Cu3Ir in I4/mmm / r2SCAN / electronic density of states near the Fermi level (within about 0.2 eV): 0.727 states/eV per atom / avg. Fermi velocity v<sub>F</sub>: 2.474 10⁵ m/s / intraband plasma frequency ω<sub>p</sub> (isotropic average): 3.237 eV / ab-plane unscreened plasma frequency: 3.570 eV / ω<sub>p</sub> ∥ c: 2.437 eV / direction-averaged ρλ: 14.30 10⁻¹⁶ Ω m²
Se1 Te2 in Cmcm / PBEsol+D3 / electronic density of states near the Fermi level (within about 0.2 eV): 0.652 states/eV per atom
C3 Nb4 V2 in P-3m1 / LDA (VWN) (remark: doubtful) / electronic density of states near the Fermi level (within about 0.2 eV): 0.543 states/eV per atom
Zr2CoNi in P21/m / PBEsol / electronic density of states near the Fermi level (within about 0.2 eV): 0.840 states/eV per atom
Au2HgGeTe4 in I-42m, on the lattice of Au2HgSiTe4 / AM05 / electronic density of states near the Fermi level (within about 0.2 eV): 0.139 states/eV per atom
Ge2 Mo1 Ni1 in P4mm, in the MoNiCu<sub>2</sub> lattice / LDA (remark: doubtful: the average over energy may be far from the value at the Fermi level itself, and can even change the other way) / electronic density of states near the Fermi level (within about 0.2 eV): 0.521 states/eV per atom
Al1 N2 Ru1 Zr4 in P-6m2 / TM / electronic density of states near the Fermi level (within about 0.2 eV): 0.491 states/eV per atom
Pb1 V1 Zr1 in I4/mmm / r2SCAN / electronic density of states near the Fermi level (within about 0.2 eV): 0.623 states/eV per atom
Al1 Au2 Zr1 in P4/mmm / MS1 (remark: doubtful) / electronic density of states near the Fermi level (within about 0.2 eV): 0.615 states/eV per atom / avg. Fermi velocity v<sub>F</sub>: 5.792 10⁵ m/s
PdTe2 in P-3m1, +2% uniaxial strain along [11-20] / WC / electronic density of states near the Fermi level (within about 0.2 eV): 0.491 states/eV per atom / avg. Fermi velocity v<sub>F</sub>: 6.288 10⁵ m/s
YCo2Sn in I4/mmm, on the lattice of YRh2Sn / HSE06 / electronic density of states near the Fermi level (within about 0.2 eV): 0.373 states/eV per atom / spin polarization ratio near the Fermi energy: -55.01 % / largest atomic spin magnetic moment: 1.842 μB
Bi1 Ca1 Li1 in I4/mmm / LDA (VWN) / electronic density of states near the Fermi level (within about 0.2 eV): 0.276 states/eV per atom